Simulation summary

Task: estimate the PET-OMat-S (machine-learned potential) result for rhombohedral Pt3 Y2 Zn1 [R-3m, No. 166].
Answer: G_VRH 56.04 GPa, E_Hill 147.5 GPa, elastic tensor component C11 242.9 GPa, elastic tensor component C12 75.92 GPa, elastic tensor component C13 84.04 GPa and elastic tensor component C33 228.3 GPa